{"compound": "AlIr", "space_group": "Pm-3m", "system": "Ir vacancy (V_Ir)", "method": "PBEsol + transition-state theory with r²SCAN vibrations", "remark": "the same calculation in r2SCAN missed its lab check on diffusion in compounds", "lg D of the migrating defect, D in cm² s⁻¹, 300 °C": -40.4}
{"compound": "Al6Re", "space_group": "Cmcm", "system": "Al vacancy (V_Al)", "method": "PBEsol + transition-state theory with r²SCAN vibrations", "remark": "the same calculation in r2SCAN missed its lab check on diffusion in compounds", "log10(D_defect,c / cm² s⁻¹) at 300 °C": -5.5}
{"compound": "Rh2Si", "space_group": "Pnma", "system": "rhodium–silicon divacancy", "method": "r²SCAN + transition-state theory with r²SCAN vibrations", "remark": "this method missed its lab check on diffusion in compounds; a lower path may exist", "log10(D_defect,c / cm² s⁻¹) at 300 °C": -13.3}
{"compound": "the Al vacancy on Al/Ni-terminated CsCl-type NiAl(211)", "system": "ideal cut", "method": "PBEsol + transition-state theory with r²SCAN vibrations", "remark": "the same calculation in r2SCAN missed its lab check on pure metals' adatoms", "lg D_defect (D in cm²/s, 300 °C, along [01-1])": -12.2, "log10 [δ_sD_s (cm³/s)] along [01-1], 100 °C, stoichiometric compound": -35.6, "log10 [δ_sD_s (cm³/s)] along [01-1], 300 °C, stoichiometric compound": -26.6, "log10 [δ_sD_s (cm³/s)] along [01-1], 400 °C, stoichiometric compound": -24.1}
{"compound": "CaSi2", "space_group": "R-3m", "system": "Si vacancy (V_Si)", "method": "r²SCAN + transition-state theory with r²SCAN vibrations", "remark": "this method missed its lab check on diffusion in compounds", "log10 of the basal-plane defect diffusion coefficient in cm²/s at 300 °C": -5.7}
{"compound": "Si2Zr", "space_group": "Cmcm", "system": "Si–vacancy pair on the Zr sublattice", "method": "RPBE + transition-state theory with r²SCAN vibrations", "remark": "the same calculation in r2SCAN missed its lab check on diffusion in compounds; a lower path may exist", "base-10 logarithm of the b-axis defect diffusivity in cm²/s at 300 °C": -40.7}
{"compound": "Ni2Si", "space_group": "Pnma", "system": "nickel–silicon divacancy", "method": "PBEsol + transition-state theory with r²SCAN vibrations", "remark": "the same calculation in r2SCAN missed its lab check on diffusion in compounds; a lower path may exist", "log10(D_defect,c / cm² s⁻¹) at 300 °C": -11.4}
{"compound": "isolated Al adatom on C15-structured Al2Lu(100) with Lu termination", "system": "ideal cut, lowest-energy termination", "method": "RPBE + transition-state theory with r²SCAN vibrations", "remark": "the same calculation in r2SCAN missed its lab check on pure metals' adatoms; this ideal face wouldn't be stable in equilibrium", "log₁₀ D_defect (cm²/s, 300 °C, faster of two orthogonal surface axes)": -8.2}